DFT results

formula & system & method & remark & top optical phonon [cm⁻¹] \\
\hline
ZnSn$_2$O$_3$ & 2D sheet, +2% biaxial strain in its plane & PBE & without LO-TO splitting & 496 \\